DFT results

Mn$_4$Ir$_7$Ge$_6$ (Im-3m, No. 229) was studied in DFT (r2SCAN), where its mean Bader charge (Mn) equals 1.06 e, its mean Bader charge (Ir) equals -0.84 e and its mean Bader charge (Ge) equals 0.27 e.